{"compound": "cubic perovskite SrCoO3", "space_group": "Pm-3m", "method": "r²SCAN+U", "calculated density [g cm⁻³]": 5.77, "decomposition energy (negative if stable) [meV atom⁻¹]": 82, "total DOS at the Fermi energy [per eV per atom]": 0.22, "measured": "density 5.605 g/cm³ (perovskite, from unit-cell volume)"}